Compound & Symmetry & Functional & States at the Fermi level [per eV per atom] \\
\hline
Ti2Cr4Al3C3 & C2/c, No. 15 & r2SCAN meta-GGA & 0.39 \\
TaNbSe3 & P21/m & r2SCAN meta-GGA & 0.32 \\
SrAlSb & Pnma, No. 62 & r2SCAN+rVV10 & 0.081 \\
BiAlAsO6 & P-31c & r2SCAN meta-GGA & 0.22 \\
LaMg8Al4 & I4/mmm & r2SCAN meta-GGA & 0.38 \\
SnNbSe2 & P-6m2, No. 187 & r2SCAN meta-GGA & 0.31 \\
CuAgSb & I4/mmm, No. 139 & r2SCAN meta-GGA & 0.36 \\
BaAg7Zn5 & Imm2, No. 44 & r2SCAN meta-GGA & 0.34 \\
LaMgCuGe2 & I-4m2, No. 119 & r2SCAN meta-GGA & 0.46 \\
BaIr4Ge6 & I-42m, No. 121 & r2SCAN meta-GGA & 0.19 \\
NiTeSe & P3m1, No. 156 & r2SCAN+rVV10 & 0.41 \\
Mg17Zn11Si & Cm, No. 8 & r2SCAN meta-GGA & 0.34 \\
Sc3CuGa2 & P-3m1, No. 164 & r2SCAN meta-GGA & 0.56 \\
Mg3Rh2Al7 & C2/c, No. 15 & r2SCAN meta-GGA & 0.30 \\
CoAm2O4 & P-1 & r2SCAN+U & 0.40 \\
Ni2RhGa & I-4m2, No. 119 & r2SCAN meta-GGA & 0.62 \\